{"formula": "GaRb2F5", "sg": "P4/mmm, #123", "xc": "PBEsol+D3(BJ)", "mean electron mass [electron masses]": 0.59}
{"formula": "Ga3AlAs2Sb2", "sg": "P3m1", "xc": "PET-OMat-S (machine-learned potential)", "shear modulus (Hill average) [GPa]": 31.69, "Young's modulus (Hill average) [GPa]": 78.99, "elastic constant C11 [GPa]": 97.34, "elastic constant C12 [GPa]": 34.58, "elastic constant C13 [GPa]": 22.87, "elastic constant C33 [GPa]": 112.1}
{"formula": "AgNaF6", "sg": "R-3, #148", "case": "-1% uniaxial strain parallel to [1-100]", "xc": "LDA", "energy relative to the unstrained cell [meV/atom]": 0.096, "uniaxial stress, positive in tension [GPa]": -0.228}
{"formula": "CuZrBa", "sg": "P4/nmm, #129", "xc": "PBEsol", "remark": "without LO-TO splitting", "top optical phonon [cm⁻¹]": 179}